At the DFT (r2SCAN) level, SnCoAu2 (space group F-43m, cubic) (remark: doubtful; without LO-TO splitting) shows a maximum zone-center phonon frequency (no LO-TO splitting) of 129 cm^-1.
At the SevenNet-l3i5 (machine-learned potential) level, W3ReO12 (space group I4mm) (remark: doubtful; without LO-TO splitting) shows a maximum zone-center phonon frequency (no LO-TO splitting) of 1021 cm^-1.
At the SevenNet-l3i5+D3(BJ) (machine-learned potential) level, InLuCl2Br4 (space group C2, monoclinic) (remark: without LO-TO splitting) shows a maximum zone-center phonon frequency (no LO-TO splitting) of 246 cm^-1.
According to SOGGA, In2AuTi3 (space group P4/mmm, tetragonal) (remark: without LO-TO splitting) has a maximum zone-center phonon frequency (no LO-TO splitting) of 246 cm^-1.
At the MACE-MPA-0 (machine-learned potential) level, RuNi3Nb8 (space group C2/m, monoclinic) (remark: without LO-TO splitting) shows a maximum zone-center phonon frequency (no LO-TO splitting) of 212 cm^-1.
At the MACE-MPA-0 (machine-learned potential) level, SnAgZr (space group I4/mmm, tetragonal) (remark: without LO-TO splitting) shows a maximum zone-center phonon frequency (no LO-TO splitting) of 187 cm^-1.
At the PET-OMat-S (machine-learned potential) level, Ga3Hf5 (space group P4/mmm, tetragonal) (remark: doubtful: it relaxed to a cell whose proportions differ from the given one's by over 8%; without LO-TO splitting) shows a maximum zone-center phonon frequency (no LO-TO splitting) of 177 cm^-1.
At the SevenNet-l3i5 (machine-learned potential) level, Fe2Ag3Ge (space group P63/mmc) (remark: without LO-TO splitting) shows a maximum zone-center phonon frequency (no LO-TO splitting) of 283 cm^-1.
At the PET-OMat-S (machine-learned potential) level, SnCoFe2 (space group F-43m, cubic) (remark: without LO-TO splitting) shows a maximum zone-center phonon frequency (no LO-TO splitting) of 242 cm^-1.
At the PET-OMat-S (machine-learned potential) level, CoY3O (space group P4/mbm, tetragonal) (remark: without LO-TO splitting) shows a maximum zone-center phonon frequency (no LO-TO splitting) of 376 cm^-1.
At the MACE-MPA-0 (machine-learned potential) level, GaInS3 (space group P63/mmc, hexagonal) (remark: without LO-TO splitting) shows a maximum zone-center phonon frequency (no LO-TO splitting) of 331 cm^-1.
According to MACE-MPA-0 (machine-learned potential), AlLiPdSc (space group I-4m2, tetragonal) (remark: without LO-TO splitting) has a maximum zone-center phonon frequency (no LO-TO splitting) of 366 cm^-1.
According to MACE-MPA-0 (machine-learned potential), Mn6IrCo (space group P4/mmm) (remark: without LO-TO splitting) has a maximum zone-center phonon frequency (no LO-TO splitting) of 211 cm^-1.
According to SevenNet-l3i5 (machine-learned potential), La2ScTe (space group R-3m) (remark: without LO-TO splitting) has a maximum zone-center phonon frequency (no LO-TO splitting) of 141 cm^-1.
At the hybrid DFT (HSE06) level, Sc2GaAl3 (space group R-3m) (remark: without LO-TO splitting) shows a maximum zone-center phonon frequency (no LO-TO splitting) of 453 cm^-1.
According to MACE-MPA-0 (machine-learned potential), Hf4N5 (space group C2/m, monoclinic) (remark: without LO-TO splitting) has a maximum zone-center phonon frequency (no LO-TO splitting) of 663 cm^-1.
According to DFT (LDA), GaNi2Ti (space group P4/mmm, tetragonal) (remark: without LO-TO splitting) has a maximum zone-center phonon frequency (no LO-TO splitting) of 311 cm^-1.
According to PET-OMat-S (machine-learned potential), Ga6AlN2Sb5 (space group Cm) (remark: without LO-TO splitting) has a maximum zone-center phonon frequency (no LO-TO splitting) of 643 cm^-1.
According to PET-OMAD-S (machine-learned potential), W3SiC (space group Cmcm, orthorhombic) (remark: without LO-TO splitting) has a maximum zone-center phonon frequency (no LO-TO splitting) of 796 cm^-1.
According to SevenNet-l3i5 (machine-learned potential), Ce2Co2SnGeH2 (space group P4mm) (remark: without LO-TO splitting) has a maximum zone-center phonon frequency (no LO-TO splitting) of 947 cm^-1.
According to PET-OMat-S (machine-learned potential), IrCuAg2Co2 (space group C2/m, monoclinic) (remark: without LO-TO splitting) has a maximum zone-center phonon frequency (no LO-TO splitting) of 247 cm^-1.
At the EAM (force field) level, AlCu4Co2 (space group R3m, rhombohedral) (remark: without LO-TO splitting) shows a maximum zone-center phonon frequency (no LO-TO splitting) of 294 cm^-1.
At the MACE-MPA-0 (machine-learned potential) level, ZnSc3C (space group Cmcm, orthorhombic) (remark: without LO-TO splitting) shows a maximum zone-center phonon frequency (no LO-TO splitting) of 374 cm^-1.
At the PET-OMat-S (machine-learned potential) level, a sheet of SnHfS2Se2 (remark: without LO-TO splitting) shows a maximum zone-center phonon frequency (no LO-TO splitting) of 306 cm^-1.